Calculated properties

Within DFT-PBEsol, the band of the torsion of OH bonded to Si (mixed with the bend of OH bonded to Ta; the higher in wavenumber of 2 such; one mode per cell) at the reacting site before the step Ta-O-H* + HfCl4 → Ta-O-HfCl3* + HCl (earlier: TaCl5 binds at O-H and loses Cl as HCl, then H2O replaces the grafted group's Cl with OH, releasing HCl (four times)) on α-cristobalite SiO₂(101) surface with 4.9 single silanol groups per nm² (1.6 nm² cell) (remark: not checked against measurements) is found to have an infrared intensity (per cell, field normal to the surface) of 25 km/mol. The band of the symmetric C-H stretch of CH3 bonded to Si (3 modes per cell) at the reacting site after the step Si-H* + SiMe3(NMe2) → Si-SiMe3* + HNMe2 on H-terminated Si(100)-(2×1) (one H per dimer atom) (1.2 nm² cell) was studied in r2SCAN+rVV10 (remark: not checked against measurements; the product may have lower forms), where its infrared intensity (per cell, field normal to the surface) equals 5.8 km/mol.